Computed values

formula  symmetry  system  theory  minimum Te–As interatomic distance in charge state 0 [Å]  Te off-site displacement, q = 0 [Å]
As2Se3  C2/m  Te on Se's site, on the 4i site with 3 As neighbours at a mean 2.62 Å  HSE06  2.68  0.22